Within PBEsol+SOC, CeTeCl (P4/nmm, tetragonal) (remark: doubtful: the result may have an error that comes from the set-up or the analysis) is found to have a net spin moment of 0.31 Bohr magnetons per atom. Co₈N (111) (Fm3̄m, cubic) (d_slab = 8.2 Å) was studied in PBEsol, where its net spin moment equals 1.30 Bohr magnetons per atom.